Simulation summary

(010) C2TaZr surface (C2/m), t_film = 6.4 Å by BLYP -> electronic DOS in a window of about ±0.2 eV centered on the Fermi energy 0.527 states/eV per atom
Mo3V4 (R-3m), neutral Vac_V (site 1 of 2), 28-site supercell, μ_V at the V-rich limit by r2SCAN+D3(BJ) -> formation energy 3.7 eV
TiPdSi (Pnma), Ag substituting for Pd, 1 in 8 by r²SCAN -> substitution energy 1.9 eV
CaCu2Si (R-3m) by HSE06 (remark: doubtful: it includes the strain energy of another functional's geometry) -> ΔH_f -0.3 eV/atom